Calculated properties

Q: What does PBEsol+D3(BJ) give for Al$_2$As$_2$GaSb [Imm2] (+3.6% isotropic strain within the (010) plane)?
A: The calculated VBM–CBM gap is 0.69 eV.